Simulation summary

Formula & Theory & Remark & Migration barrier of the pair of substitutional P and a vacancy on Ru sites (along [1-100]) [eV] & Migration barrier of the pair of substitutional P and a vacancy on Ru sites (along [11-2-3]) [eV] & Migration barrier of the P interstitial or interstitialcy (along [1-100]) [eV] & Migration barrier of the P interstitial or interstitialcy (along [11-2-3]) [eV] \\
\hline
grain-boundary diffusion of P along the (11-22)[1-100] symmetric tilt boundary of hcp Ru & RPBE & the same calculation in r2SCAN missed its lab check & 1.79 & 1.57 & 2.69 & 2.16 \\